Mg2ZrSn in Fm-3m; r²SCAN; E_form: 0.2 eV per atom
Sc2AgTl in Fm-3m; r2SCAN with spin-orbit coupling; signed inversion gap at the r2SCAN level (positive if normal, negative if inverted): -0.35 eV
Hf2Pd3P3 in Pnma, (101) surface; GGA-PBEsol; surface formation energy: 1.5 J m-2
KAlTe2 in I4/mcm; r2SCAN+rVV10; shear modulus: 16 GPa; tensile modulus: 39.2 GPa
Sr2GeSe2S2 in Ama2, temperature: 300, mass of: S, mass: 79.0; Boltzmann equation in r2SCAN, with S's mass set to 79; coherence fraction κC/(κP + κC) at 300 K from r2SCAN BTE calculations with one element's mass modified: 17.43 %; four-phonon contribution to the total scattering rate of heat-carrying phonons at 300 K with one element's mass modified (BTE, r2SCAN): 9.3 %; mean free path above which phonons carry half of the heat at 300 K (Boltzmann transport equation, r²SCAN, altered mass for one element): 14.9 nm; κL along a at 300 K (BTE, r2SCAN, one element's mass modified): 0.87 W/(m·K); b-direction κph at 300 K from the Peierls–Boltzmann equation at the r²SCAN level, with one element assigned a different atomic mass: 0.84 W/(m·K); phonon thermal conductivity in the c direction at 300 K from the BTE with r2SCAN force constants and one element assigned a different mass: 0.88 W/(m·K)
ZnGa2GeN4 in I-42m; r2SCAN with independent particles and HSE06's gap; Abbe value: 22.6; spread in the absorption edge across light polarizations: 0.08 eV; high-frequency dielectric constant ε∞ in the independent-particle approximation: 4.96; photovoltaic efficiency limit for an absorber thickness of 500 nm: 2.7 %; absorption coefficient at 589 nm: 0.00 per μm
Na4UO5 in I4/m; r2SCAN+rVV10; magnetization M: 0.0 μ_B/atom
Mn2V3O8 in C2/m; HSE; calculated band-gap energy: 1.9 eV
Hf2AlGe3 in Amm2, (115) surface; r²SCAN; surface formation energy: 1.6 J m-2
ordered Ga0.5Al0.5Sb0.5As0.5 in R3m; r2SCAN+rVV10; shear modulus: 37 GPa; tensile modulus: 93 GPa
Ba3Ag2S4 in C2/m; r2SCAN+rVV10; magnetization M: 0.0 μ_B/atom
magnesium indium oxide in Imma; r²SCAN; magnetization M: 0.0 μ_B/atom